Ag3CrTe4 (P-42m, tetragonal)
functional: DFT-r2SCAN
density: 6.412 g/cm³
mean nearest-neighbor separation: 2.660 Å

Br2ClCs2IPd (Pm, monoclinic)
functional: DFT-HSE06
density: 3.724 g/cm³
mean nearest-neighbor separation: 2.773 Å
unit cell dimension a: 7.956 Å
unit-cell parameter b: 4.913 Å
cell parameter along the c axis: 7.963 Å
interaxial angle β in the conventional cell: 95.76 deg

Fr2LiNaS2 (P-4m2, tetragonal)
functional: DFT-PBEsol
density: 5.256 g/cm³
mean nearest-neighbor separation: 2.985 Å
unit cell dimension a: 4.638 Å
cell parameter along the c axis: 7.933 Å
average nearest-neighbor distance at the 4-coordinate S site: 2.707 Å

AgCa2 (Pnma, orthorhombic)
functional: DFT-r2SCAN
density: 3.128 g/cm³
mean nearest-neighbor separation: 3.013 Å
unit cell dimension a: 6.205 Å
unit-cell parameter b: 4.398 Å
cell parameter along the c axis: 14.63 Å
minimum pair distance r_min around Ag sites: 2.824 Å